Task: estimate the r2SCAN+rVV10 result for the etch step (*O)2Si(OH)2 + H2O(g) + H2O(g) → (*O)Si(OH)3 + *OH + H2O(g) (H2O breaking the Si-O back bond, with a second H2O as the proton's relay; once the site has reacted with 1 H2O) on amorphous SiO2 with a surface concentration of 1.4 free –OH sites/nm² (at the Si atom initially coordinated to four O atoms at 1.61, 1.63, 1.63 and 1.64 Å, breaking the 1.61 Å bond, 1.45 nm² supercell) (remark: not checked against measurements; a better way to the gas may need less; one patch of a glass that a learned potential made; one site of one small amorphous model; the surface is metastable, as it has a lower form).
Answer: energy required to desorb the volatile reaction product 0.45 eV